First-principles data

* LaPtNi$_3$Pd [Imma]: DFT-r2SCAN cell volume per atom 16 Å3/atom
* Ti$_3$SnO$_8$ [P2], uniaxial [100] strain of +1.5%, laterally clamped: DFT-r2SCAN nearest-neighbor distance averaged over all atoms 1.914 Å, minimum first-shell distance around Ti 1.868 Å, longest Ti bond length in the first coordination shell 2.170 Å